{"formula": "substitutional Mg at the Al site of the Σ5 (310)[001] symmetric tilt grain boundary in CsCl-type RuAl", "case": "substituting on the most open Al site, one solute atom per 0.84 nm²", "xc": "DFT (r2SCAN)", "remark": "not checked against measurements", "E_seg relative to a substitutional site in bulk RuAl (negative if bound) [eV]": -1.07}